DFT results

gas-phase reaction B(OiPr)3 + HF → BF(OiPr)2 + iPrOH | transition-state theory on r2SCAN-D4//PBE0-D3(BJ) (remark: not checked against measurements; the barrier from the reactants' complex may be much higher) | log10 of the rate per molecule in s⁻¹ under 100 Pa of the co-reactant (200 °C) -3.3 | log10 of the rate per molecule in s⁻¹ under 100 Pa of the co-reactant (300 °C) -2.3 | log10 of the rate per molecule in s⁻¹ under 100 Pa of the co-reactant (400 °C) -1.5
aqueous cleavage of the Si-Si bond of SiH2-SiH2 in the ring SiH2(SiH2)3 (a cluster model of amorphous silicon) by F⁻, microsolvated by 3 extra waters, 1 mol/L etchant, associative route | r2SCAN-D4/SMD//B3LYP-D4 (remark: this method missed its lab check; the change with temperature is unreliable) | log10 of the Eyring rate per bond in s⁻¹ (80 °C, 1 mol/L of etchant) 4.2
TiN (Fm-3m, no. 225), freestanding 1.21-nm-diameter nanowire oriented along the [110] direction, 36 atoms/cell, cell formula Ti₁₈N₁₈ | RPBE on rescaled r2SCAN geometries (remark: this method missed its lab check on elements' work functions) | work function 3.91 eV
amorphous InGaZnO₄ with a low mass density of 5.24 g cm⁻³, Zn atom (bonded to 4 O; 3.32 Å from the defect) at an O vacancy (charge +2; the missing O was bonded to 1 Ga and 2 Zn; nearest metals Zn at 2.1 Å, Zn at 3.1 Å, Zn at 3.3 Å, Zn at 3.4 Å and In at 3.4 Å) | r2SCAN (remark: not checked against measurements; a learned potential made the glass; includes a lasting rearrangement of the glass; without the cell's charged background, about 0.2 eV higher per unit of positive charge; with the core hole its sign may differ) | initial-state Zn 1s binding-energy shift (relative to its element's mean in the defect-free film) 0.61 eV | initial-state Zn 1s binding-energy shift (relative to the same atom without the defect) 0.56 eV
OH⁺ + Ti dissociation channel of gaseous Ti(OH)⁺ | ωB97M-V//ωB97X-D3(BJ) (remark: not checked against measurements; a ground state's spin is unsure) | dissociation energy at 0 K 11.00 eV
amorphous Al2O3 with 7.2 OH per nm², reaction O-H* + Mo(NMe2)4 → O-Mo(NMe2)3* + HNMe2 (Mo(NMe2)4 = tetrakis(dimethylamido)molybdenum) at a full inhibitor layer of acetylacetone (enol) (bound by Hacac + OH* → C5H7O2* + H2O; 3.6 per nm²), less one molecule per cell,, 1.11 nm² cell, gas at 10 Pa | transition-state theory on HSE06-D3(BJ)//r2SCAN+rVV10 (remark: not checked against measurements; one patch of a glass that a learned potential made; the slab has a lower form; with estimated vibrations) | log10 of the net rate per site in s⁻¹, ignoring competing reactions (150 °C) -21.4 | log10 of the net rate per site in s⁻¹, ignoring competing reactions (250 °C) -18.3 | log10 of the net rate per site in s⁻¹, ignoring competing reactions (350 °C) -16.2
bare Cu(111), ordered monolayer of the phosphonic acid C10H6F17O3P (R-PO(OH)2 → RPO3H* + ½ H2, R = 1H,1H,2H,2H-perfluorodecyl), 2.6 molecules per nm², 1 per cell | rev-vdW-DF2 (remark: not checked against measurements) | reaction energy per molecule (from the uncoated surface and the gas, negative if favourable) -1.45 eV | reaction energy per area (from the uncoated surface and the gas, negative if favourable) -3.8 eV/nm² | work function of the uncoated surface 5.08 eV
wurtzite GaN (P63mc), Pb on Ga's site, charge +1, no free-carrier scattering, 1e20 defects/cm³ | HSE06 (partly with r2SCAN force constants) + T-matrix and Boltzmann transport (remark: the same calculation in r2SCAN missed its lab check on dopants that give free carriers; from a small supercell, whose images affect the defect strongly) | mean phonon-defect scattering rate from the mass change alone (1 THz) 0.20 ns⁻¹ | mean phonon-defect scattering rate from the mass change alone (1.5 THz) 1.3 ns⁻¹ | mean phonon-defect scattering rate from the mass change alone (2 THz) 6.0 ns⁻¹ | mean phonon-defect scattering rate from the mass change alone (3 THz) 130 ns⁻¹ | mean phonon-defect scattering rate from the mass change alone (4 THz) 78 ns⁻¹ | mean phonon-defect scattering rate from the mass change alone (6 THz) 35 ns⁻¹
gaseous Ti(OMe)3⁺, singlet, cation of: trimethoxotitanium | ωB97X-D3(BJ) | Ti-O distance (center to ligand) 1.726 Å | O-Ti-O angle 116 degrees
β-phase Si₃N₄(0001) with mixed surface termination, 6.0 NH₂ plus 6.0 NH per nm², etch step (*N)2(*NH)Si(NH2) + SF4(g) → (*N)2(*NH)SiF + SF3(NH2)(g) (SF4 replacing NH2), surface area of 1.50 nm² per cell | transition-state theory on r2SCAN+rVV10 (remark: this method missed its lab check on barriers) | log10 of the rate of crossing the barrier in s⁻¹ (from the gas at 1 Torr, per free site, 25 °C) -12.6 | log10 of the rate of crossing the barrier in s⁻¹ (from the gas at 1 Torr, per free site, 250 °C) -7.3 | log10 of the rate of crossing the barrier in s⁻¹ (from the gas at 1 Torr, per free site, 600 °C) -4.3 | log10 of the rate constant of crossing the barrier in s⁻¹ (from the adsorbed state, 25 °C) -11.2 | log10 of the rate constant of crossing the barrier in s⁻¹ (from the adsorbed state, 250 °C) -1.5 | log10 of the rate constant of crossing the barrier in s⁻¹ (from the adsorbed state, 600 °C) 3.6
GaAs (F-43m, no. 216), relaxed (111)[11-2] shear, constant hydrostatic P = 4 GPa, stress and strain measured from the pressurized state | r2SCAN | true shear stress (at 21% shear strain) 5.42 GPa | true shear stress (at 24.5% shear strain) 5.73 GPa | true shear stress (at 28% shear strain) 5.86 GPa | true shear stress (at 31.5% shear strain) 5.92 GPa | true shear stress (at 35% shear strain) 5.85 GPa | true shear stress (at 38.5% shear strain) 5.73 GPa
vacancy-compensated Sr-doped Pca2₁ ZrO₂, Sr on 6.25% of cation sites and vacancies on 3.12% of O sites, single-domain (001) epitaxial film at +2% in-plane biaxial strain, single Zr₃₀Sr₂O₆₂ SQS, 1 ∥ long axis, 3 ∥ polarization defined relative to the fluorite phase | PBEsol (remark: not checked against measurements) | elastic constant C11 230 GPa | elastic constant C22 304 GPa | elastic constant C33 302 GPa | elastic constant C23 95 GPa | elastic constant C13 74 GPa | elastic constant C12 70 GPa
gas-phase oxidative addition CoCp(CO) + NH3 → CoH(NH2)Cp(CO) | PW6B95-D3(BJ)//ωB97X-D3(BJ) (remark: the same calculation in ωB97M-V missed its lab check on activation energies) | activation enthalpy at 298 K (from separated reactants, singlet path) 109.7 kJ/mol
amorphous InGaO_x (In/Ga = 1/1), O atom (bonded to 3 In and 1 Ga; 3.01 Å from the defect) at interstitial H (charge +1; as a hydroxyl; nearest metals Ga at 2.4 Å, In at 2.6 Å, In at 2.6 Å, In at 2.9 Å and In at 3.2 Å) | r2SCAN (remark: not checked against measurements; a learned potential made the glass; without the cell's charged background, about 0.2 eV higher per unit of positive charge; with the core hole its sign may differ) | initial-state O 1s binding-energy shift (relative to its element's mean in the defect-free film) 0.02 eV | initial-state O 1s binding-energy shift (relative to the same atom without the defect) 0.09 eV
Ta(NH2)Cp adsorbed on N-terminated ε-TaN(10-11) | rev-vdW-DF2 | shortest bond from adsorbate Ta to surface N 2.07 Å | shortest bond from adsorbate Ta to surface Ta 2.82 Å | shortest bond from adsorbate C to surface Ta 2.65 Å | shortest bond from adsorbate N to surface Ta 2.27 Å | longest Ta-C bond length within the adsorbate 2.42 Å | longest C-C bond length within the adsorbate 1.46 Å
free-standing HfO₂ slab (parent phase: monoclinic P21/c, orientation: (010), cation layers: 6), with 2 adsorbed HCl per face in a 26 Å² surface unit cell | r2SCAN+rVV10 (remark: not checked against measurements) | effective coordination number in cation layer 1 (counted from the surface, mean of both faces) 6.8 | effective coordination number in cation layer 2 (counted from the surface, mean of both faces) 6.8 | effective coordination number in cation layer 3 (counted from the surface, mean of both faces) 6.7
cleavage of adsorbed CH₂CC into adsorbed CHCC and one H adatom on the Si-terminated (021) face of TiSi₂ in the C49 structure (lattice constants ordered a < c < b) | rev-vdW-DF2 (remark: not checked against measurements) | reaction energy (each species adsorbed separately) -0.19 eV
(benzene)(1,3-cyclohexadiene)ruthenium adsorbed on Mo(110), with half a layer of O in threefold hollows (2×1), coverage 0.89 per nm², intact | r2SCAN+rVV10 (remark: not checked against measurements; partly dissociated, with a bond stretched by over 18%; at best metastable, as a reacted form is lower in r2SCAN+rVV10) | adsorption energy (negative if bound) -1.11 eV
amorphous GaZnO_x (Ga/Zn = 1/2), Zn atom (neighbours O at 1.90, 1.97, 2.03 and 2.27 Å; H at 1.85 Å; nearest metal Zn at 2.91 Å; 1.85 Å from the defect) at interstitial H (charge 0; as H on metal; nearest metals Zn at 1.7 Å, Zn at 1.9 Å, Ga at 2.9 Å, Zn at 3.6 Å and Ga at 3.7 Å) | HSE06 on r2SCAN geometries (remark: a learned potential made the glass; the structure isn't a minimum in HSE06; this form is never the stable one in HSE06) | net s spin on the atom (in its PAW sphere) -0.010 electrons | net p spin on the atom (in its PAW sphere) -0.003 electrons | net d spin on the atom (in its PAW sphere) 0.050 electrons
rutile (001) TiO₂/GeO₂ SL, alternating 3 and 3 cation planes, zero stress, space group Amm2, ideal rutile axes with a ≤ b | LDA (remark: not checked against measurements) | lattice constant a 4.460 Å | lattice constant b 4.460 Å | lattice constant c 2.913 Å | volume per formula unit 28.97 Å³ | largest deviation of a cell angle from 90° 0.3 degrees
amorphous InZnO_x (In/Zn = 2/1), In atom (bonded to 6 O; 3.46 Å from the defect) at an O vacancy holding one H (charge +1; as H on metal; the missing O was bonded to 3 In; nearest metals In at 1.8 Å, In at 2.1 Å, In at 3.5 Å, In at 3.6 Å and In at 3.6 Å) | HSE06 on r2SCAN geometries (remark: such values missed their lab check, which had only other elements; a learned potential made the glass; includes a lasting rearrangement of the glass) | quadrupole coupling C_Q of ¹¹⁵In -267 MHz
In-Ga-Zn oxide (amorphous, 2:2:1 metal atomic ratio), In atom (bonded to 5 O; 2.80 Å from the defect) at interstitial H (charge -1; as a hydroxyl; nearest metals Zn at 2.5 Å, In at 2.7 Å, In at 2.8 Å, Ga at 2.9 Å and Zn at 2.9 Å) | r2SCAN (remark: such values missed their lab check, which had only other elements; a learned potential made the glass; it may ionize in a larger cell; metals trap two of the electrons, and in HSE06 such forms are almost never as stable as charge +1; includes a lasting rearrangement of the glass) | quadrupole coupling C_Q of ¹¹⁵In 198 MHz | field-gradient asymmetry η 0.89
HfSi(210) surface reaction CHNH₂* → CNH₂* + H* (Si-terminated slab, cell edges b < c < a) | rev-vdW-DF2 (remark: not checked against measurements) | reaction energy (each species adsorbed separately) 0.43 eV
amorphous SiO₂ (OH/Si = 1/6, modeled as Si₃₆O₇₅H₆), reaction Si-OH + H2O → Si-OH + H2O of one molecule with one Si-OH bond, reaction at Si in 4-fold O coordination, cleaving a representative 1.6 Å bond to O that links 1 H and 1 Si at an angle of 126° | PBE0-D3(BJ) on r2SCAN+rVV10 geometries (remark: the glass is a bond-switching model) | computed gap of the cell at Γ (before the molecule comes) 8.18 eV | computed gap of the cell at Γ (with the molecule beside it, before it reacts) 7.99 eV | computed gap of the cell at Γ (at the transition state) 7.96 eV | computed gap of the cell at Γ (in the product) 8.18 eV